Simulation summary

Compound	Symmetry	System	Method	Remark	Result
ordered AlSb₀.₅As₀.₅	I4̄2d, tetragonal	v_Sb center	r²SCAN+rVV10 with HSE06 band edges	further charges may be stable	unpaired electrons (charge +3) 0.00; unpaired electrons (charge +1) 0.00; unpaired electrons (charge -1) 0.00; unpaired electrons (charge -2) 1
BaSiO3	P212121	interstitial H, in the growth that favours it most	r²SCAN with HSE06 band edges	-	formation energy with Fermi level at valence band top (charge +1) -2.27 eV; formation energy with Fermi level at valence band top (charge -1) 6.31 eV
CuYSe₂	P2/m, monoclinic	Zr_Y center, 1f position, fractional coordinates 0, 0.5, 0.5	r²SCAN with HSE06 band edges	-	transition level above valence band (+1/0) 1.45 eV; transition level below conduction band (+1/0) 0.15 eV
diamond cubic Si	-	Bi_Si-B_Si complex	DFT-HSE06	-	net spin moment (charge 0) 0 μB
Al2O3	-	N migration by the vacancy mechanism, corundum, on O's site, paired with a vacancy of O, charge -1	RPA+ on HSE06's orbitals	At the highest saddle the closed shell isn't the lowest electronic state; this method missed its lab check	migration barrier (in all three dimensions) 5.36 eV
Ti2C	Fd-3m	(110) surface, ending in half a plane of Ti2C over Ti2C and Ti2C	DFT-r2SCAN	-	surface energy 3.0 J/m2
Ir₂CaBa₃O₉(0001) slab	P3̄m1, trigonal	terminated by a half layer of Ca over Ba	DFT-r2SCAN	-	tensile surface stress averaged over directions 0.5 N/m
AlIn₃Cu₄Se₈	P1, triclinic	-	DFT-r2SCAN	-	formation energy -0.6 eV/atom
Ga₂TeSe₂	I4₁md, tetragonal	v_Te× center, Te-rich regime	r²SCAN+rVV10	-	unrelaxed formation energy 2.81 eV; change of net moment 0.0 μB
Na₂MgC₂O₆(0001) slab	R3̄, rhombohedral	terminated by Na over CO₃, from the bulk band edges	DFT-r2SCAN	-	ionization energy 5.1 eV
Cu₂Ba₃O₅(1 1 2) slab	Immm, orthorhombic	terminated by a half layer of BaO over Cu	DFT-r2SCAN	-	filled surface states above valence top 0.28 eV; empty surface states below conduction bottom 0.17 eV; tensile surface stress averaged over directions 0.2 N/m
Mg2AsN3	Cmc21	As on N's site, site 8b at 0.15 0.19 0.41, in equilibrium with the phases into which the crystal would decompose	r²SCAN with HSE06 band edges	further charges may be stable	formation energy with Fermi level in mid gap 2.84 eV
AgCu3O2	R-3m	(02-21) surface, ending in O over AgCu3, from the bulk band edges	DFT-HSE06	-	ionization energy 5.7 eV
Y5Si2Bi	I4/mcm	neutral Si vacancy, Si-rich	DFT-r2SCAN	-	unrelaxed formation energy 2.91 eV; change of net moment 1.6 μB
Sr₃Si₂As₄	C2/c, monoclinic	S_As center, at (0.24, 0.43, 0.25), Wyckoff 8f, defect E_form minimized over allowed chemical potentials	r²SCAN+rVV10 with HSE06 band edges	-	formation energy with Fermi level in mid gap 0.64 eV
In₂Ba₄O₇(0 2 1) slab	Cmcm, orthorhombic	terminated by a half layer of In over Ba	r²SCAN+rVV10	-	outer atoms move out from slab middle (In) -0.65 Å
Ti₄SrBa₃O₁₂	I4mm, tetragonal	v_Ba migration, ion charge: 2, path: the easiest	r²SCAN on a learned potential's paths	-	migration barrier 4.46 eV
MnCo3Ga2	Cmmm	(110) surface, ending in half a plane of Mn over Co	DFT-r2SCAN	-	surface energy 2.2 J/m2
CuAu-ordered GaAlN2	P-4m2	self-trapped electron	DFT-r2SCAN	no self-trapped carrier was found	trapping energy 0.00 eV
wurtzite GaN	-	Hᵢ-Ca_Ga complex	DFT-HSE06	-	binding energy (positive if they attract) (Ca_Ga(0) + H_i(+1) → Ca_Ga–H_i(+1)) 1.13 eV; binding energy (positive if they attract) (Ca_Ga(-1) + H_i(+1) → Ca_Ga–H_i(0)) 1.58 eV
ordered Mg₀.₅Zn₀.₅Se	Pmn2₁, orthorhombic	N_Se center, lattice site 2a (0 0.87 0.24), growth environment most favourable for its incorporation	r²SCAN+rVV10 with HSE06 band edges	further charges may be stable	formation energy with Fermi level in mid gap 1.47 eV
NbO₅As	P4/n, tetragonal	small hole polaron	DFT-r2SCAN	-	trapping energy 0.60 eV; level above valence band 1.82 eV; distortion energy 1.22 eV; hopping barrier 0.29 eV
Al₁₄Mg₃O₂₄	Cm, monoclinic	Li_Mg center, lattice site 2a (0 0 0), growth environment most favourable for its incorporation	r²SCAN with HSE06 band edges	further charges may be stable	formation energy with Fermi level at valence band top (charge -1) 2.93 eV
K2Ge(IO3)6	R-3	Cl on O's site, site 18f at 0.05 0.57 0.36	DFT-HSE06	further charges may be stable	transition level above valence band (+1/-1) 2.86 eV; transition level below conduction band (+1/-1) 1.67 eV